First-principles data

1. Mg4(BH4)(BO3)2F (space group P21/c): r2SCAN+rVV10 bulk modulus 84 GPa
2. ScTeI (space group #59): r2SCAN+rVV10 bulk modulus 23 GPa
3. LiPd2Al (space group #139): DFT-r2SCAN bulk modulus 133 GPa
4. CdI2-type HfTe2: r2SCAN+D4 bulk modulus 24 GPa
5. PbSn6GeS8 (space group #8): r2SCAN+rVV10 bulk modulus 31 GPa
6. TiMnRu2Si2 (space group #164): DFT-PBEsol bulk modulus 259 GPa
7. Co2Ga3 (space group #123): DFT-r2SCAN bulk modulus 127 GPa
8. HgPd3Te4 (space group C2/m): r2SCAN+rVV10 bulk modulus 33 GPa
9. Ca5P8 (space group C2/m): DFT-r2SCAN bulk modulus 56 GPa
10. BaCo3N2 (space group #164): DFT-PBEsol bulk modulus 66 GPa
11. Li2NiMn2AlO8 (space group #19): r2SCAN+U bulk modulus 148 GPa
12. La3Al7 (space group #63): DFT-r2SCAN bulk modulus 65 GPa